| compound | space group | case | functional | remark | result |
|---|---|---|---|---|---|
| Ru5Rh | Pmm2 | +1.5% axial strain in the [100] direction | PBEsol | - | density of states within about 0.4 eV of the Fermi level 0.923 states/eV per atom |
| FeSb | P63/mmc | - | PBE | doubtful | density of states within about 0.4 eV of the Fermi level 1.280 states/eV per atom |
| ReAl6 | Cmcm | - | revPBE | - | density of states within about 0.4 eV of the Fermi level 0.245 states/eV per atom |
| Zr4Co7Ge6 | Im-3m | - | LDA | - | density of states within about 0.4 eV of the Fermi level 0.513 states/eV per atom |
| Hf3Ni2Si3 | Cmcm | +1% biaxial strain in the (001) plane | PBE+SOC | - | density of states within about 0.4 eV of the Fermi level 0.474 states/eV per atom |
| SnReSe4 | P-3m1 | - | RPBE | - | density of states within about 0.4 eV of the Fermi level 0.486 states/eV per atom |
| NbTiO4 | Pmn21 | in the unit cell of NbWO4 | r2SCAN+rVV10 | - | density of states within about 0.4 eV of the Fermi level 0.219 states/eV per atom |
| Mn3Ni2Si | Fd-3m | - | r2SCAN+rVV10 | - | density of states within about 0.4 eV of the Fermi level 0.367 states/eV per atom; spin polarisation near the Fermi level 7.66 %; largest spin moment on one atom 3.579 μB |
| Hf2ZrNbO8 | Amm2 | +1.5% [001]/[010] shear strain | PBEsol | doubtful | density of states within about 0.4 eV of the Fermi level 0.304 states/eV per atom |
| LuLaRu6Si4 | P6/mmm | -2% biaxial strain in the (0001) plane | r2SCAN | - | density of states within about 0.4 eV of the Fermi level 0.761 states/eV per atom; mean in-plane stress, positive in tension -6.492 GPa |
| MoC | P3m1 | - | PBE | doubtful: the average over energy may be far from the value at the Fermi level itself, and can even change the other way | density of states within about 0.4 eV of the Fermi level 0.433 states/eV per atom |
| AlB5As6 | Amm2 | at a pressure of 2 GPa | PBE+D3(BJ) | doubtful | density of states within about 0.4 eV of the Fermi level 0.096 states/eV per atom |
| Ru5CuAl6 | Cmmm | -1.2% axial strain in the [001] direction | PBE | - | density of states within about 0.4 eV of the Fermi level 0.490 states/eV per atom |
| TaW2MoSe8 | Pmm2 | biaxial ε∥ = +2%, (010) plane | rev-vdW-DF2 | doubtful | density of states within about 0.4 eV of the Fermi level 0.251 states/eV per atom |
| ordered CuS0.5Te0.5 | Cm | in the unit cell of Mn2STe | PBEsol | - | density of states within about 0.4 eV of the Fermi level 0.769 states/eV per atom |
| HfTi5C3N3 | Cm | biaxial ε∥ = +1.2%, (100) plane | PBEsol | - | density of states within about 0.4 eV of the Fermi level 0.306 states/eV per atom; energy relative to the unstrained cell 5.645 meV/atom; mean in-plane stress, positive in tension 7.439 GPa |